DFT results

* tetragonal CP3Ta8 (P422, tetragonal): DFT (PBEsol) density of states within about 0.4 eV of the Fermi energy 0.557 states/eV per atom
* monoclinic Fe2Ge2Mn2N (C2/m, monoclinic): DFT (PBEsol) mean distance between the manganese site and the 2 closest atoms 1.869 angstrom